transition-state theory on r²SCAN+rVV10 (no better than guessing on published processes) predicts that the initial uptake of bis(ethylcyclopentadienyl)ruthenium after the inhibitor bis(dimethylamino)dimethylsilane (100 Pa; a layer with a one-molecule gap in each cell wherever it stays, which leaves SiOCH with none) on bare Ru(0001) versus methylated amorphous SiO2 (a model of SiOCH), with 2.8 Si-CH3 and 1.4 OH per nm² (at 10 Pa precursor) (remark: this method missed its lab check on sticking probabilities; first steps on ideal surfaces, not a film's selectivity; one patch of a glass that a learned potential made; the limits are for a further step that takes 1 s or no time; the slab may have a lower form; this approach missed its lab check on selectivity; uptake on Ru(0001) may be too high; uptake on SiOCH may be too high) has a log10 uptake-rate ratio, Ru(0001) over SiOCH, at 150 °C (lower bound) of 18.8 and a maximum log10 ratio of uptake rates, Ru(0001) over SiOCH, at 150 °C (upper bound) of 22.8.